Simulation summary

Ba2ZrMnO6 (Fm-3m) | AM05+U+SOC (remark: not the ground state; doubtful) | mean electron mass 0.43 electron masses